{"compound": "TiTa2Mn", "space_group": "No. 123", "method": "LDA", "density of states within about 0.2 eV of the Fermi energy [states/eV per atom]": 0.997, "avg. Fermi velocity vF [10⁵ m/s]": 4.145}